## orthorhombic YMg$_4$Cu [Cmmm, #65], neutral point defect $\mathrm{V_{Cu}}$, Cu-rich
r2SCAN meta-GGA results
ΔE$_f$ without atomic relaxation: 1.00 eV
net moment change: 0.0 μ_B

## Sr2CuTeO6 [I4/m], neutral Sr vacancy, Sr-rich
r2SCAN meta-GGA results
ΔE$_f$ without atomic relaxation: 9.77 eV
net moment change: 0.0 μ_B

## chalcopyrite InAlAs2 [I-42d], neutral In vacancy, In-rich
r2SCAN+rVV10 results
ΔE$_f$ without atomic relaxation: 4.31 eV
net moment change: 3 μ_B

## hexagonal BaYZn$_3$GaO$_7$ [P6$_3$mc, #186], neutral point defect $\mathrm{V_{Ba}}$, Ba-rich
r2SCAN meta-GGA results
remark: Another defect let the crystal relax to a form that is 5 meV per atom lower, so the crystal is unstable at 0 K, and these numbers are for the undistorted form
ΔE$_f$ without atomic relaxation: 9.79 eV
net moment change: 0.0 μ_B

## monoclinic In$_7$GaO$_{12}$ [C2/c, #15], neutral point defect $\mathrm{V_{Ga}}$, Ga-rich
r2SCAN meta-GGA results
ΔE$_f$ without atomic relaxation: 11.42 eV
net moment change: 1 μ_B

## CsMnO4 [Pnma], neutral Mn vacancy, Mn-rich
r2SCAN meta-GGA results
ΔE$_f$ without atomic relaxation: 15.40 eV

## hexagonal ScIr$_3$B$_2$ [P6/mmm, #191], neutral point defect $\mathrm{V_{B}}$, B-rich
r2SCAN meta-GGA results
remark: Another defect let the crystal relax to a form that is 3 meV per atom lower, so the crystal may be unstable, though in a metal so small a gain may come from the sampling of k-points
ΔE$_f$ without atomic relaxation: 0.32 eV
net moment change: 0.0 μ_B

## hexagonal Zr$_5$Ir$_3$ [P6$_3$/mcm, #193], neutral point defect $\mathrm{V_{Ir}}$, Ir-rich
r2SCAN meta-GGA results
ΔE$_f$ without atomic relaxation: 3.96 eV
net moment change: 0.0 μ_B

## hexagonal TiRuP [P-62m, #189], neutral point defect $\mathrm{V_{Ti}}$, Ti-rich
r2SCAN meta-GGA results
ΔE$_f$ without atomic relaxation: 2.88 eV
net moment change: 0.0 μ_B

## rhombohedral GaAl$_3$O$_6$ [R-3, #148], neutral point defect $\mathrm{V_{Ga}}$, Ga-rich
r2SCAN meta-GGA results
ΔE$_f$ without atomic relaxation: 10.75 eV
net moment change: 3 μ_B

## orthorhombic Y$_2$Cu$_2$O$_5$ [Pna2$_1$, #33], neutral point defect $\mathrm{V_{Y}}$, lattice site 4a (0.21 0.22 0.33), μ_Y at the Y-rich limit
r2SCAN meta-GGA results
ΔE$_f$ without atomic relaxation: 13.53 eV
net moment change: 1 μ_B

## orthorhombic strontium scandate [Pnma, #62], neutral point defect $\mathrm{V_{O}}$, 4c site (0.38, 0.25, 0.52), under O-rich conditions
r2SCAN meta-GGA results
ΔE$_f$ without atomic relaxation: 7.16 eV
net moment change: 0.0 μ_B

## full-Heusler Fe$_2$TiSn, neutral point defect $\mathrm{V_{Ti}}$, Ti-rich
r2SCAN meta-GGA results
remark: ends as Fe on Ti's site beside a vacancy of Fe
ΔE$_f$ without atomic relaxation: 2.14 eV
net moment change: 0.1 μ_B

## cubic magnesium scandium sulfide [Fd-3m, #227], neutral point defect $\mathrm{V_{Sc}}$, Sc-rich
r2SCAN meta-GGA results
ΔE$_f$ without atomic relaxation: 10.20 eV
net moment change: 1 μ_B

## tetragonal dimolybdenum nitride [I4$_1$/amd, #141], neutral point defect $\mathrm{V_{N}}$, N-rich
r2SCAN meta-GGA results
ΔE$_f$ without atomic relaxation: 1.09 eV
net moment change: 0.0 μ_B

## trigonal Zr$_5$Te$_6$ [P-3m1, #164], neutral point defect $\mathrm{V_{Te}}$, Wyckoff 6i, x = 0.11, y = 0.89, z = 0.29, tellurium-rich growth
r2SCAN+rVV10 results
ΔE$_f$ without atomic relaxation: 4.09 eV
net moment change: 0.0 μ_B